DFT results

Ce(C2H3O2)(OH)(H2O)5²⁺ (aq), dodecahedral, singlet, ligand bound by 2 carboxyl O; ligand, in any protonation state: acetate / B3LYP-D4/C-PCM with 12 explicit outer waters / mean bond length from Ce to the ligand's carboxyl O 2.468 Å / mean bond length from Ce to hydroxide 2.055 Å / mean bond length from Ce to water 2.484 Å / number of hydrogen bonds donated to the outer waters 10 / number of hydrogen bonds accepted from the outer waters 1